Simulation summary

Compound  Symmetry  Case  Theory  Remark  Result
amorphous In-Ga-Zn oxide (In:Ga:Zn = 2:2:1)  -  In atom (with a share of the trapped electrons; neighbours O at 2.13, 2.15, 2.16 and 2.44 Å; nearest metal Ga at 2.69 Å; 3.5 Å from the defect) at interstitial H (charge -1; as a hydroxyl; nearest metals Zn at 2.5 Å, In at 2.6 Å, In at 2.6 Å, Zn at 2.9 Å and Ga at 3.0 Å)  HSE06 on r2SCAN geometries  such values missed their lab check, which had only other elements; a learned potential made the glass; metals trap two of the electrons, and in HSE06 such forms are almost never as stable as charge +1; includes a lasting rearrangement of the glass; the sign means little, as η is near 1  ¹¹⁵In NMR quadrupolar coupling parameter C_Q 222 MHz; asymmetry parameter of the nuclear quadrupole interaction 0.94
Mg at the Σ13 (320)[001] symmetric tilt grain boundary in fcc Cu  -  one solute atom per 0.69 nm²  RPBE  the same calculation in r2SCAN missed its lab check  lowest segregation energy, referenced to a substitutional site in bulk Cu (negative values favour segregation) -0.62 eV
the gas-phase dissociative electron attachment e⁻ + Al(OSiH3) → Al⁻ + SiH3O  -  -  ωB97M-V//ωB97X-D3(BJ)  not checked against measurements  0 K thermochemical threshold energy 5.65 eV
ligand exchange reaction [Sr(H₂O)₉]²⁺ + NH₃ → [Sr(NH₃)(H₂O)₈]²⁺ + H₂O in water  -  -  ωB97M-V/C-PCM//B3LYP-D4 with no outer waters  the same calculation in ωB97M-V/SMD missed its lab check  log10 of the complex formation constant at 25 °C -1.8
sapphire (Al₂O₃)  -  interstitial P  G₀W₀@r2SCAN + r2SCAN relaxation energies  a lower state may be missing; not converged with the cell's size; an unsure finite-size correction; the host's gap may be too narrow; not checked against measurements  (5+/4+) thermodynamic transition level above the valence band edge 2.33 eV; (4+/3+) thermodynamic transition level above the valence band edge 2.66 eV
Ga₂NiY  Cmcm  crystal structure from r2SCAN, cell edges a, c, b in order of increasing length  LAK  -  ballistic conductance per unit area across the (001) plane 0.314 ×10¹⁵ S/m²; ballistic conductance per unit area across the (100) plane 0.532 ×10¹⁵ S/m²; ballistic conductance per unit area across the (010) plane 0.336 ×10¹⁵ S/m²; ballistic conductance per unit area across the (110) plane 0.517 ×10¹⁵ S/m²; ballistic conductance per unit area across the (101) plane 0.493 ×10¹⁵ S/m²; ballistic conductance per unit area across the (011) plane 0.364 ×10¹⁵ S/m²
melt-quenched amorphous InGaZnO₄ (quench rate 3 K/ps)  -  O atom (bonded to 3 In; to 3 In and 1 Zn without the defect; 3.77 Å from the defect) at an O vacancy (charge +2; the missing O was bonded to 1 In, 1 Ga and 2 Zn; nearest metals Zn at 2.2 Å, In at 2.5 Å, Ga at 2.7 Å, Zn at 3.0 Å and In at 3.5 Å)  DFT-r2SCAN  not checked against measurements; a learned potential made the glass; includes a lasting rearrangement of the glass; without the cell's charged background, about 0.2 eV higher per unit of positive charge; with the core hole its sign may differ  O 1s BE shift (initial state only) vs. mean O BE of the defect-free film -0.44 eV; initial-state chemical shift of the O 1s XPS binding energy from the same atom's defect-free value -0.27 eV
L12 InAg₃  -  -  PBEsol + Boltzmann transport  the same calculation in r2SCAN missed its lab check  electron mean free path λ at 295 K, from the ρλ product and the phonon-limited resistivity 17.8 nm; current-weighted electron mean free path at 295 K 18.8 nm
one fluorine atom introduced into the amorphous WSi₂ structure  -  averaged over cells  DFT-r2SCAN  not checked against measurements; a cell of the glass isn't fully settled; an unconverged hop may be higher; a learned potential made the glass  zero-point correction to the activation energy of permeation (from F2 gas) 0.01 eV
(011) twinning interface in monoclinic ZrO₂  -  -  DFT-r2SCAN  from thin grains and few k-points, so it can be tenths of an eV off; the two grains' band edges are offset, which narrows the gap; may depend on the cell's size  highest occupied level minus bulk valence band maximum 0.07 eV; lowest empty level referenced to the bulk CBM 0.18 eV
amorphous SiO2 with 4.1 F per nm²  -  surface F atom (bonded to Si; 0.2 Å below the surface's top heavy atom; one of 6 alike)  r2SCAN ΔSCF on r2SCAN+rVV10 geometries  its lab check passed, but had no case like this; one small patch, and a learned potential made the glass; the surface is metastable, as it has a lower form  F 1s core-electron binding energy (CEBE) relative to vacuum after calibration to a single measured line 693.22 eV
gas-phase reaction Ta(SiCl3)Cl4 → TaCl4 + SiCl3  -  -  ωB97M-V//PBE0-D3(BJ)  not checked against measurements  bond dissociation enthalpy at 298 K 182.3 kJ/mol; ΔrG (298 K, 1 bar) 127 kJ/mol; ΔrG (500 K, 1 bar) 88 kJ/mol; ΔrG (700 K, 1 bar) 49 kJ/mol
beta-Si₃N₄  -  substitutional As impurity at the Si site  DFT-r2SCAN  -  Q_Bader(As), q = +1 2.45 e; Q_Bader(As), q = -1 1.48 e; Q_Bader(As), q = -3 0.39 e
wurtzite-structure GaN with 8.33% of its cation sites occupied by Gd  -  (0001) thin film, +2% epitaxial strain, one Ga₄₄Gd₄N₄₈ SQS supercell, lowest unconstrained path found for ferroelectric switching of 48 f.u.  HSE06 on r2SCAN+rVV10 geometries  4f levels left out  calculated bandgap energy (at the transition state) 2.69 eV
Σ11(332)[11̄0] STGB in bcc Ta  -  -  RPBE  the same calculation in r2SCAN missed its lab check  grain boundary energy 1.163 J m⁻²
Si dangling bond back-bonded to three Si atoms near the HfO₂/Si(001) interface  -  0.6 Å into the Si from interface 1, the upper (001) face of Si against HfO2, total charge +1, reaction: among the atoms of Si-H + H on an anion, a step that breaks Si-H and O-H and forms Si-H and O-H  DFT-HSE06  one path at one site in one model; the reactants have a lower arrangement; this method missed its lab check  initial state (IS) energy with the noninteracting neutral dangling bond, H₂ gas molecule and Si valence-band-edge hole as the reference -1.42 eV
W native oxide, modeled as a-WO₃ with 4.1 OH/nm²  -  reaction [C4H10O3P]* + Ru(tmm)(CO)3 → [C4H10O3P]Ru(tmm)(CO)2* + CO (Ru(tmm)(CO)3 = tricarbonyl(trimethylenemethane)ruthenium) at a full inhibitor layer of butylphosphonic acid (bound by BuPO3H2 + OH* → PC4H10O3* + H2O; 1.4 per nm²), 1.46 nm² slab cell, gas phase at 10 Pa  transition-state theory on optB88-vdW//r2SCAN+rVV10  not checked against measurements; a structure isn't fully relaxed; from a constrained structure, not a true saddle; its electronic state is in doubt; may be too low, as electrons probably enter the slab's coarsely sampled conduction band; one patch of a glass that a learned potential made; with estimated vibrations  log10(net TOF / s⁻¹) at 150 °C, without competing reactions -14.6; log10(net TOF / s⁻¹) at 250 °C, without competing reactions -12.1; log10(net TOF / s⁻¹) at 350 °C, without competing reactions -10.3
gas-phase reaction Si(CH3)3(OCH3) + cyclo[OSiH2OSiH2OSiH2] → Si(CH3)3(OSiH2OSiH2OSiH2OCH3)  -  second reactant: a molecular model of a siloxane ring of three Si; surface modeled: silica  r2SCAN-D4//ωB97X-D3(BJ)  not checked against measurements  enthalpy of activation at 298 K (singlet pathway, from separated reactants) 94.4 kJ/mol
gaseous Fe(chd)(CO)2  -  name: dicarbonyl(1,3-cyclohexadiene)iron  B2GP-PLYP-D3(BJ)//ωB97X-D3(BJ)  not checked against measurements; a ground state's spin is unsure  first adiabatic ionization energy 6.94 eV
fluorite-type CoSi₂  Fm3̄m  substitutional C impurity at the Si site  RPBE  not checked against measurements  minimum principal component of the elastic dipole tensor (positive = expansive) -11.6 eV; median of the three elastic dipole tensor eigenvalues (positive when the crystal tends to expand) -11.6 eV; highest principal component of the elastic dipole tensor, P_max (positive for expansion of the host) 1.9 eV
bare TiN(100)  -  reaction SiPh(OMe)3 → SiPh(OMe)2* + OMe* (SiPh(OMe)3 = trimethoxy(phenyl)silane), 1.16 nm² cell  r2SCAN+rVV10  crowded by its periodic images  dTS(Si–O) of the bond cleaved in the reaction 3.57 Å; lower bound on the imaginary frequency along the reaction coordinate at the transition state 68 cm⁻¹
Ca-doped t-Hf₀.₅Zr₀.₅O₂ (P42/nmc) with 3.12% cation substitution, 1.56% charge-compensating and 1.56% uncompensated O vacancies per O site  -  0 GPa, Zr₁₆Hf₁₅CaO₆₂ quasirandom supercell, single configuration  DFT-PBEsol  not checked against measurements  calculated bandgap energy (counting any defect levels) 1.23 eV
a 3-atom Au cluster on Ti(0001)  -  lowest form found, unreacted with the surface  r2SCAN+rVV10  this method missed its lab check; the slab's magnetism may be an artefact  average adatom–adatom binding energy per atom of the cluster, isolated-adatom reference (positive = attractive) 0.09 eV; reaction energy for cluster(N) → cluster(N−1) + isolated adatom, all adsorbed 0.15 eV; E/atom above the bulk metal -0.70 eV; energy released per atom on forming the adsorbed cluster from free gas-phase atoms (positive if exothermic) 4.52 eV
β-Ga₂O₃  -  C-Si pair (C_O–Si_Ga), lowest-energy structure taken separately for each charge  DFT-HSE06  the supercell may bias an open shell's anisotropy; not checked against measurements  rate of change of formation energy with (001) in-plane biaxial tensile strain at charge 0 -66 meV/%; strain derivative of the defect formation energy under uniaxial tension along [100], charge state 0 -7 meV/%